Computed values

We ran DFT (PBEsol) on TiCu₂ (Cmmm, No. 65) and found that its ΔE_f is 0.01 eV/atom.

We ran DFT (r2SCAN) on MgCdY6Si4 (P4/mmm) and found that its ΔE_f is -0.44 eV/atom.